Computed values

TiMoN2 in Pmm2, +1% biaxial strain in the (100) plane / PBEsol / lattice parameter a 2.742 Å / lattice parameter b 2.874 Å / length of lattice vector c 4.959 Å / density 7.301 g/cc / ⟨d_NN⟩ 2.140 Å / minimum first-shell coordination distance d_min of N 2.138 Å